{"compound": "(101) surface of α-cristobalite SiO2 with a single-silanol density of 4.9 nm⁻²", "system": "W atom (in CH3Cl3W; bonded to C and 3 Cl, and to O of the surface) of the adsorbed product of the step O-WCl4* + AlMe3 → O-WMeCl3* + AlMe2Cl (earlier: WCl5 binds at O-H and loses Cl as HCl), coverage 0.61 per nm²", "method": "r2SCAN+rVV10", "remark": "the product may have lower forms", "bond length W-C [Å]": 2.08, "shortest bond length W-Cl [Å]": 2.28, "longest bond length W-Cl [Å]": 2.36, "bond length W-O (to the surface) [Å]": 1.85, "height above the adsorbate-free surface's top heavy atom [Å]": 1.4}